compound, symmetry, case, method, remark, surface energy [J/m2]
BeZnSn2As4, I-42m, "(100) surface, 8.7 Å film", PET-MAD-S 1.6 (machine-learned potential), -, 1.0
PdZn3 (111) surface, "Pm-3m, #221", 4.4 Å film, PET-OMat-S (machine-learned potential), -, 0.8
WCrFeAl, F-43m, "(110) surface, 6.2 Å film", HSEsol, doubtful: it includes the strain energy of another functional's geometry, 1.8
Ta2MoGa2, P4/mbm, "(100) surface, 13.4 Å film", DFT (PBEsol), -, 2.7